O vacancy with added 2 H near the interface of amorphous HfO2 on amorphous SiO2 (model 2), within non-crystalline HfO2, 0.3 Å from interface no. 1 / DFT-r2SCAN (remark: one site in one model; a metastable level in HSE06; the passivant doesn't stay bonded at the defect; includes a wider rearrangement of the stack; an unsure charge correction; its depth differs with its charge; the same calculation in HSE06 missed its lab check) / E(+3/+2) − E_V, with E_V of amorphous HfO2: 0.36 eV